Simulation summary

MS2 predicts that Se substituting for I in CaH12O6I2 (space group P321) (1 in 4) has a net spin moment of the cell of 1 μB and a largest spin moment on one atom of 0.488 μB.
TASK predicts that S substituting for N (site 5 of 6) in InGaAl4N6 (space group Cm) (16.7% S) (remark: doubtful: the moment doesn't fit the electron count, so bands are partly filled on this k-mesh) has a net spin moment of the cell of 0.837 μB and a largest spin moment on one atom of 0.100 μB.
DFT (PBEsol) gives the neutral Si vacancy (next to 1 C) in GeSiCSn (space group P3m1) (32-atom cell) (remark: doubtful: the moment doesn't fit the electron count, so bands are partly filled on this k-mesh) a net spin moment of the cell of 0.559 μB and a largest spin moment on one atom of 0.155 μB.
AM05 predicts that P substituting for Ge (site 3 of 5) in Si3Ge5 (space group P3m1) (5% P) (remark: doubtful) has a net spin moment of the cell of 0.252 μB and a largest spin moment on one atom of 0.035 μB.
TPSS predicts that Sb substituting for Ni in NiO (space group R-3m) (1 in 14) (remark: doubtful: the moment doesn't fit the electron count, so bands are partly filled on this k-mesh) has a net spin moment of the cell of 1.535 μB and a largest spin moment on one atom of 1.404 μB.
RPBE gives N incorporated on the O sublattice in delafossite PtCoO2 (25% N) a net spin moment of the cell of 0.634 μB and a largest spin moment on one atom of 0.423 μB.
DFT (r2SCAN) predicts that Si incorporated on the Sb sublattice in filled skutterudite LaFe4Sb12 (8.33% Si) has a net spin moment of the cell of 1.991 μB and a largest spin moment on one atom of 1.298 μB.
rev-vdW-DF2 gives Ta substituting for Mo (site 1 of 3) in WMo3SSe7 (space group P3m1) (1 in 9) (remark: doubtful) a net spin moment of the cell of 0.171 μB and a largest spin moment on one atom of 0.044 μB.
r²SCAN0 predicts that a neutral H interstitial in ZrHfS2Se2 (space group P-3m1) (24-atom cell) (remark: doubtful) has a net spin moment of the cell of 0.500 μB and a largest spin moment on one atom of 0.065 μB.
DFT (PBE) gives B incorporated on the C sublattice (site 5 of 7) in 21R-silicon carbide (space group R3m) (4.76% B) (remark: doubtful) a net spin moment of the cell of 0.178 μB and a largest spin moment on one atom of 0.028 μB.
DFT (PBEsol) predicts that Fe incorporated on the Cd sublattice in Cd4SeS3 (space group P-43m) (1 in 16) has a net spin moment of the cell of 4.074 μB and a largest spin moment on one atom of 3.144 μB.
DFT (PBE) predicts that a neutral Na-on-Te antisite defect in antifluorite sodium telluride (24-atom cell) has a net spin moment of the cell of 0.933 μB and a largest spin moment on one atom of 0.285 μB.
DFT (PBEsol) gives Ni substituting for Zn (site 2 of 6) in MgZn3O4 (space group Pm) (1 in 12) a net spin moment of the cell of 2.062 μB and a largest spin moment on one atom of 1.531 μB.
r²SCAN+D3(BJ) predicts that Sb incorporated on the Se sublattice in 1T-hafnium diselenide (space group P-3m1) (1 in 18) (remark: doubtful) has a net spin moment of the cell of 0.249 μB and a largest spin moment on one atom of 0.052 μB.
PBE0 gives Al incorporated on the Zn sublattice in zinc antimonite (ZnSb2O4) (space group P42/mbc) (1 in 4) (remark: doubtful) a net spin moment of the cell of 0.000 μB and a largest spin moment on one atom of 0.000 μB.
DFT (PBE) predicts that the neutral Sc vacancy in gallium scandium nitride (GaSc3N4) (space group P-43m) (32-atom cell) has a net spin moment of the cell of 3 μB and a largest spin moment on one atom of 0.549 μB.
r²SCAN+rVV10 predicts that Nb incorporated on the Ti sublattice in a sheet of titanium tin sulfide (Ti3SnS8) (1 in 9) (remark: doubtful) has a net spin moment of the cell of 0.500 μB and a largest spin moment on one atom of 0.175 μB.
DFT (PBE) predicts that the neutral Mg vacancy (6-fold site) in Mg2SiGeO6 (space group Cm) (30-atom cell) has a net spin moment of the cell of 2 μB and a largest spin moment on one atom of 0.454 μB.
DFT (PBEsol) gives Mn incorporated on the Zn sublattice (site 3 of 3) in magnesium zinc oxide (MgZnO2) (space group P3m1) (11.1% Mn) a net spin moment of the cell of 5 μB and a largest spin moment on one atom of 3.834 μB.
DFT (PBE) gives the neutral Ge vacancy (site 1 of 5) in SiGe5N8 (space group Pm) (28-atom cell) a net spin moment of the cell of 4 μB and a largest spin moment on one atom of 0.329 μB.
DFT (PBEsol) gives Ba incorporated on the La sublattice (site 1 of 3) in Cs3La3Si2I4 (space group Cc) (1 in 6) (remark: doubtful) a net spin moment of the cell of 0.000 μB and a largest spin moment on one atom of 0.000 μB.
DFT (LDA) predicts that the neutral Pb vacancy in a sheet of lead(II) oxide (PbO) (36-atom cell) has a net spin moment of the cell of 2 μB and a largest spin moment on one atom of 0.105 μB.
DFT (PBE) gives a neutral H interstitial in HfZrSi2O8 (space group I-4m2) (36-atom cell) (remark: doubtful) a net spin moment of the cell of 0.183 μB.
HSEsol predicts that N incorporated on the O sublattice (site 5 of 6) in tungsten vanadium oxide (WV3O8) (space group Pmm2) (6.25% N) has a net spin moment of the cell of 9 μB and a largest spin moment on one atom of 1.453 μB.